DFT results

Within GGA-PBEsol, Al1 Mn1 Pt2 [Fm$\bar{3}$m] is found to have a formation energy of -0.61 eV/atom.
Within GGA-PBEsol, PtNiGeSi [Pmn21] (+1.2% biaxial strain in the (001) plane) is found to have a lattice constant a of 3.536 Å, a lattice constant b of 5.581 Å, a lattice constant c of 5.776 Å, a density of 10.33 g/cm³, a mean distance to the nearest neighbour of 2.404 Å and a shortest distance from Ni to its first shell of neighbours of 2.371 Å.
GaAl3N4 [Cm] (Cm order with 46% unlike pairs) was studied in PET-MAD-S 1.6 (machine-learned potential), where its volume equals 10.7 Å³/atom.
Within SevenNet-l3i5 (machine-learned potential), Cd3 Mg1 O6 Zn2 [Cm] (+1.6% biaxial strain in the (001) plane, other dimensions held) is found to have an energy relative to the unstrained cell of 5.649 meV/atom and a mean in-plane stress, positive in tension of 3.758 GPa.
ordered Cd$_{0.5}$Zn$_{0.5}$Te [R3m] (+2% uniaxial strain along [11-20], other dimensions held) was studied in MACE-MPA-0 (machine-learned potential), where its energy relative to the unstrained cell equals 2.492 meV/atom and its uniaxial stress, positive in tension equals 1.179 GPa.
Al2 C2 Ti3 Y3 [P4mm] was studied in r2SCAN+D3(BJ), where its volume equals 18.4 Å³/atom.
Within MACE-MPA-0 (machine-learned potential), ordered GaSe$_{0.5}$S$_{0.5}$ [R3m] (remark: doubtful: it includes the strain energy of another functional's geometry) is found to have a formation energy of -0.60 eV/atom.
Within GGA-PBEsol, ordered Hg$_{0.5}$Zn$_{0.5}$S [P3m1] (+1% biaxial strain in the (10-10) plane) is found to have a lattice constant c of 6.644 Å, a density of 6.117 g/cm³, a mean distance to the nearest neighbour of 2.384 Å, a shortest distance from Hg to its first shell of neighbours of 2.517 Å, a longest distance from Hg to its first shell of neighbours of 2.529 Å and a strain normal to the (10-10) plane of -1.074 %.
Hf1 Si4 Ti2 V1 [Pmm2] was studied in GGA-PBEsol, where its density of states within about 0.2 eV of the Fermi level equals 0.549 states/eV per atom.
Pb6 S5 Se1 [P$\bar{6}$m2] was studied in PET-MAD-S 1.6 (machine-learned potential), where its lowest optical phonon at the zone centre (negative if imaginary) equals 21.86 cm⁻¹.
Within GGA-PBE, half-Heusler ZrCoSb is found to have a formation energy of -0.74 eV/atom.
Mn2SeTe [P-4m2] was studied in GGA-PBEsol (remark: not the ground state), where its magnetic moment equals 2.42 μB/atom.
TiMoSe3Te [P3m1] was studied in DFT-LDA (remark: doubtful: it includes the strain energy of another functional's geometry), where its formation energy equals -0.76 eV/atom.
TiTaNb5N7 [I4mm] (at 8 GPa) was studied in GGA-PBE, where its change in volume equals -2.476 %.
InGa2P3 [I-4m2] was studied in rev-vdW-DF2, where its volume equals 22.6 Å³/atom.
S1 Te1 W1 [R3m] was studied in r2SCAN+rVV10, where its volume equals 21.5 Å³/atom.
tetragonal BaO2 [I4/mmm] was studied in GW (G0W0 from PBE), where its calculated band gap equals 3.98 eV.
Cd1 Co1 [P$\bar{6}$m2] (on the lattice of CoZn) was studied in SCAN, where its magnetic moment equals 0.77 μB/atom.
O9 Te1 W2 [Cmmm] (-1.2% uniaxial strain along [100]) was studied in HSE06@PBE, where its calculated band gap equals 2.28 eV.
Ge1 Pb3 S4 [P4/mmm] was studied in GGA-PBEsol, where its formation energy equals -0.45 eV/atom.
Experimentally, AgCl (face centered cubic, Fm-3m) has a density of 5.56 g/cm³. TlI-type silver monochloride was studied in GGA-PBEsol, where its density equals 6.172 g/cm³, its mean distance to the nearest neighbour equals 2.689 Å, its lattice constant a equals 3.691 Å, its lattice constant b equals 10.88 Å, its lattice constant c equals 3.839 Å and its shortest distance from Ag to another atom equals 2.689 Å.
Co4Cu3Al7 [P3m1] was studied in MACE-MPA-0 (machine-learned potential), where its shear modulus (Hill average) equals 51.52 GPa, its Young's modulus (Hill average) equals 136.3 GPa, its elastic constant C11 equals 179.9 GPa, its elastic constant C12 equals 94.83 GPa, its elastic constant C13 equals 92.34 GPa and its elastic constant C33 equals 247.5 GPa.
Cl6 In1 Li1 Tl2 [P$\bar{3}$m1] (at 4 GPa) was studied in DFT-LDA, where its calculated smallest direct gap equals 2.867 eV.
Within DFT-LDA, ordered Ga$_{0.5}$Al$_{0.5}$As$_{0.5}$P$_{0.5}$ [Cm] (-1.5% uniaxial strain along [100]) is found to have a hole mass (harmonic mean over directions) of 0.209 m_e.